PBEsol gives a neutral As self-interstitial in Pd5InAs [#123] (supercell of 28 atoms) a maximum change in position of a host atom of 0.106 Å.

LDA predicts that neutral O at an interstitial site in Co3NiSi8 [#139] (supercell of 24 atoms) has a maximum change in position of a host atom of 0.324 Å.

PBE gives the neutral O vacancy (site 5 of 10) in Lu4AlNbO10 [#9] (supercell of 32 atoms) a maximum change in position of a host atom of 0.931 Å.

PBEsol predicts that a neutral Li interstitial in GeSiO2S2 [C2] (24-atom cell) has a maximum change in position of a host atom of 0.286 Å.

PBEsol gives neutral antisite Ga on the Sn sublattice in Ca2GaSn [#38] (supercell of 28 atoms) a maximum change in position of a host atom of 0.115 Å.

PBEsol predicts that the neutral O vacancy (next to 1 Ti) in BaPbTi2O6 [#107] (supercell of 30 atoms) has a maximum change in position of a host atom of 0.555 Å.

PBEsol gives neutral F at an interstitial site in rock-salt CaTe (supercell of 32 atoms) a maximum change in position of a host atom of 0.333 Å.

PBE+D3(BJ) gives a neutral Ti self-interstitial in TiSnTaS6 [#156] (supercell of 36 atoms) a maximum change in position of a host atom of 0.280 Å.

PBE predicts that a neutral O interstitial in PbSb2O6-type SrSb2O6 [P-31m] (27-atom cell) has a maximum change in position of a host atom of 0.868 Å.

r²SCAN gives a neutral I self-interstitial in CsCl-type TlI [#221] (supercell of 32 atoms) a maximum change in position of a host atom of 1.103 Å.

PBEsol predicts that a neutral Ga interstitial in InGaAl4P4As2 [C2] (48-atom cell) has a maximum change in position of a host atom of 0.152 Å.

PBEsol gives the neutral O vacancy (site 4 of 6) in Ba2SrTi3O9 [#99] (supercell of 30 atoms) a maximum change in position of a host atom of 0.271 Å.

PBEsol predicts that neutral B at an interstitial site in Ni8CO [#123] (supercell of 40 atoms) has a maximum change in position of a host atom of 0.142 Å.

PBE predicts that neutral H at an interstitial site in zinc-blende GaN [#216] (supercell of 32 atoms) has a maximum change in position of a host atom of 0.200 Å.

PBE+D3(BJ) predicts that a neutral S self-interstitial in TiSnS4 [#156] (supercell of 24 atoms) has a maximum change in position of a host atom of 1.091 Å.

PBE predicts that a neutral Nb self-interstitial in NbSi3C4 [#156] (supercell of 32 atoms) has a maximum change in position of a host atom of 1.418 Å.

r²SCAN predicts that a neutral S vacancy in Li3PS4 [I-42m] (32-atom cell) has a maximum change in position of a host atom of 0.677 Å.

LDA predicts that a neutral N vacancy in InAlN2 [I-42d] (32-atom cell) has a maximum change in position of a host atom of 0.188 Å.

PBEsol gives neutral Li at an interstitial site in AlGaMgO4 [#160] (supercell of 28 atoms) a maximum change in position of a host atom of 0.179 Å.

PBE gives a neutral H interstitial in PbSnSe2 [P4/nmm] (32-atom cell) a maximum change in position of a host atom of 0.315 Å.

PBEsol predicts that a neutral Sn self-interstitial in Pb2TiSnO6 [#107] (supercell of 30 atoms) has a maximum change in position of a host atom of 0.987 Å.

r²SCAN predicts that neutral B at an interstitial site in Ti4NbN5 [#12] (supercell of 30 atoms) has a maximum change in position of a host atom of 0.506 Å.

rVV10 gives a neutral W self-interstitial in WTiMo2Te8 [#8] (supercell of 24 atoms) a maximum change in position of a host atom of 0.752 Å.

PBEsol gives a neutral Ge self-interstitial in PbSiGe2 [#115] (supercell of 32 atoms) (remark: doubtful: the cells may differ in a second way, such as a distortion that only some of them made, so their differences needn't come from the stated change) a maximum change in position of a host atom of 0.846 Å.

r²SCAN predicts that neutral H at an interstitial site in Zr2TaC2N [#139] (supercell of 30 atoms) has a maximum change in position of a host atom of 0.083 Å.

PBEsol predicts that a neutral H interstitial in AgAlO2 [P63/mmc] (32-atom cell) has a maximum change in position of a host atom of 0.085 Å.

PBE gives a neutral O self-interstitial in K2TaNbO6 [#225] (supercell of 30 atoms) a maximum change in position of a host atom of 0.304 Å.

r²SCAN gives a neutral Hf self-interstitial in HfZr2TiO8 [#121] (supercell of 24 atoms) a maximum change in position of a host atom of 0.353 Å.

PBEsol predicts that neutral Li at an interstitial site in β-Ge3N4 (supercell of 28 atoms) has a maximum change in position of a host atom of 0.150 Å.

r²SCAN gives neutral H at an interstitial site in ordered InP0.75Sb0.25 [#215] (supercell of 32 atoms) a maximum change in position of a host atom of 0.589 Å.

r2SCAN+D3(BJ) predicts that neutral H at an interstitial site in NbSSe [#6] (supercell of 36 atoms) has a maximum change in position of a host atom of 0.131 Å.

r²SCAN gives a neutral Cl interstitial in Ca3AsCl3 [Pm-3m] (28-atom cell) a maximum change in position of a host atom of 0.796 Å.